r2SCAN gives an O atom (neighbours Ga at 1.89 Å (which has 4 O), Ga at 1.93 Å (4 O), Zn at 2.04 Å (4 O), Zn at 2.12 Å (4 O); 2.56 Å from the defect) at an O vacancy holding one H (charge +1; as H on metal; the missing O was bonded to 2 Ga and 1 Zn; nearest metals Ga at 1.7 Å, Zn at 2.2 Å, Ga at 2.9 Å, Ga at 3.0 Å and Zn at 3.3 Å) in a-In–Ga–Zn–O with cation ratio In:Ga:Zn = 1:2:1 (remark: such values missed their lab check; a learned potential made the glass; includes a lasting rearrangement of the glass; the sign means little, as η is near 1) a C_Q (e²qQ/h) of ¹⁷O of 3.19 MHz and an EFG asymmetry parameter η of 0.91. HSE06 on r2SCAN geometries gives an O atom (bonded to 1 In, 1 Ga and 1 Zn; 2.80 Å from the defect) at an O vacancy (charge +2; the missing O was bonded to 1 In, 1 Ga and 1 Zn; nearest metals Zn at 2.7 Å, Zn at 2.7 Å, Ga at 2.8 Å, In at 3.1 Å and Ga at 3.6 Å) in a-In–Ga–Zn–O with cation ratio In:Ga:Zn = 2:1:2 (remark: such values missed their lab check; a learned potential made the glass; includes a lasting rearrangement of the glass) a C_Q (e²qQ/h) of ¹⁷O of 5.55 MHz. HSE06 on r2SCAN geometries gives an O atom (neighbours Ga at 1.93 Å (which has 5 O), Ga at 1.94 Å (4 O), Ga at 1.97 Å (3 O), Zn at 2.25 Å (6 O); 2.79 Å from the defect) at an O vacancy holding one H (charge -1; as H on metal; the missing O was bonded to 3 Ga; nearest metals Ga at 1.6 Å, Ga at 1.7 Å, Ga at 2.1 Å, Ga at 3.2 Å and Ga at 3.6 Å) in amorphous gallium zinc oxide with an atomic Ga:Zn ratio of 5:1 (remark: such values missed their lab check; a learned potential made the glass; metals trap two of the electrons) a C_Q (e²qQ/h) of ¹⁷O of 2.14 MHz and an EFG asymmetry parameter η of 0.65. HSE06 on r2SCAN geometries gives an O atom (bonded to 1 In and 3 Zn; 3.78 Å from the defect) at an O vacancy holding one H (charge -1; as H on metal; the missing O was bonded to 1 In and 3 Zn; nearest metals Zn at 1.9 Å, Zn at 2.1 Å, In at 2.3 Å, Zn at 2.4 Å and Zn at 2.8 Å) in amorphous indium zinc oxide with an atomic In:Zn ratio of 1:2 (remark: such values missed their lab check; a learned potential made the glass; it may ionize in a larger cell; metals trap two of the electrons, and in HSE06 such forms are almost never as stable as charge +1) a C_Q (e²qQ/h) of ¹⁷O of 3.96 MHz.